Calculated properties

compound; symmetry; theory; lowest optical phonon frequency at Γ (imaginary shown as negative) [cm-1]
Ag₂CuAl; P2/m; PET-OMat-S (machine-learned potential); 30.30